First-principles data

According to binary-encounter-Bethe (BEB) theory on G0W0 levels//ωB97X-D3(BJ), gaseous ScBr2(NH2) (name: amidodibromoscandium) (remark: not checked against measurements) has an electron-impact ionisation rate coefficient for Maxwellian electrons at kT = 2 eV of 5.2e-16 m³/s, an electron-impact ionisation rate coefficient for Maxwellian electrons at kT = 3 eV of 4.3e-15 m³/s, an electron-impact ionisation rate coefficient for Maxwellian electrons at kT = 5 eV of 2.6e-14 m³/s and an electron-impact ionisation rate coefficient for Maxwellian electrons at kT = 10 eV of 1.2e-13 m³/s.
According to binary-encounter-Bethe (BEB) theory on Hartree-Fock orbitals with an ωB97M-V threshold, gaseous CrO2(OH)(OtBu) (name: (tert-butoxo)(hydroxo)dioxochromium) (remark: not checked against measurements; its ionization threshold is unsure) has an electron-impact ionisation rate coefficient for Maxwellian electrons at kT = 2 eV of 1.3e-16 m³/s, an electron-impact ionisation rate coefficient for Maxwellian electrons at kT = 3 eV of 1.6e-15 m³/s, an electron-impact ionisation rate coefficient for Maxwellian electrons at kT = 5 eV of 1.4e-14 m³/s and an electron-impact ionisation rate coefficient for Maxwellian electrons at kT = 10 eV of 9.3e-14 m³/s.
According to binary-encounter-Bethe (BEB) theory on G0W0 levels//ωB97X-D3(BJ), gaseous POCl2 (name: dichlorooxophosphorus) (remark: not checked against measurements) has an electron-impact ionisation rate coefficient for Maxwellian electrons at kT = 2 eV of 1.4e-16 m³/s, an electron-impact ionisation rate coefficient for Maxwellian electrons at kT = 3 eV of 1.5e-15 m³/s, an electron-impact ionisation rate coefficient for Maxwellian electrons at kT = 5 eV of 1.2e-14 m³/s and an electron-impact ionisation rate coefficient for Maxwellian electrons at kT = 10 eV of 6.9e-14 m³/s.
At the binary-encounter-Bethe (BEB) theory on G0W0 levels//ωB97X-D3(BJ) level, gaseous NiBr (name: nickel monobromide) (remark: not checked against measurements) shows an electron-impact ionisation rate coefficient for Maxwellian electrons at kT = 2 eV of 3.5e-16 m³/s, an electron-impact ionisation rate coefficient for Maxwellian electrons at kT = 3 eV of 2.4e-15 m³/s, an electron-impact ionisation rate coefficient for Maxwellian electrons at kT = 5 eV of 1.3e-14 m³/s and an electron-impact ionisation rate coefficient for Maxwellian electrons at kT = 10 eV of 5.7e-14 m³/s.
At the binary-encounter-Bethe (BEB) theory on G0W0 levels//ωB97X-D3(BJ) level, gaseous GaMe(hfac) (name: (hexafluoroacetylacetonato)(methyl)gallium) (remark: not checked against measurements) shows an electron-impact ionisation rate coefficient for Maxwellian electrons at kT = 2 eV of 4.2e-16 m³/s, an electron-impact ionisation rate coefficient for Maxwellian electrons at kT = 3 eV of 3e-15 m³/s, an electron-impact ionisation rate coefficient for Maxwellian electrons at kT = 5 eV of 2.1e-14 m³/s and an electron-impact ionisation rate coefficient for Maxwellian electrons at kT = 10 eV of 1.2e-13 m³/s.
At the binary-encounter-Bethe (BEB) theory on G0W0 levels//ωB97X-D3(BJ) level, gaseous SnH2(AsH3) (name: (arsine)dihydridotin) (remark: not checked against measurements) shows an electron-impact ionisation rate coefficient for Maxwellian electrons at kT = 2 eV of 1e-15 m³/s, an electron-impact ionisation rate coefficient for Maxwellian electrons at kT = 3 eV of 5.9e-15 m³/s, an electron-impact ionisation rate coefficient for Maxwellian electrons at kT = 5 eV of 2.8e-14 m³/s and an electron-impact ionisation rate coefficient for Maxwellian electrons at kT = 10 eV of 1.1e-13 m³/s.
At the binary-encounter-Bethe (BEB) theory on G0W0 levels//ωB97X-D3(BJ) level, gaseous TiCl3(NH3) (name: amminetrichlorotitanium) (remark: not checked against measurements) shows an electron-impact ionisation rate coefficient for Maxwellian electrons at kT = 2 eV of 4.4e-16 m³/s, an electron-impact ionisation rate coefficient for Maxwellian electrons at kT = 3 eV of 3.8e-15 m³/s, an electron-impact ionisation rate coefficient for Maxwellian electrons at kT = 5 eV of 2.5e-14 m³/s and an electron-impact ionisation rate coefficient for Maxwellian electrons at kT = 10 eV of 1.3e-13 m³/s.
According to binary-encounter-Bethe (BEB) theory on G0W0 levels//ωB97X-D3(BJ), gaseous Ru(CO)3 (name: tricarbonylruthenium) (remark: not checked against measurements) has an electron-impact ionisation rate coefficient for Maxwellian electrons at kT = 2 eV of 7.9e-16 m³/s, an electron-impact ionisation rate coefficient for Maxwellian electrons at kT = 3 eV of 4.6e-15 m³/s, an electron-impact ionisation rate coefficient for Maxwellian electrons at kT = 5 eV of 2.4e-14 m³/s and an electron-impact ionisation rate coefficient for Maxwellian electrons at kT = 10 eV of 1.1e-13 m³/s.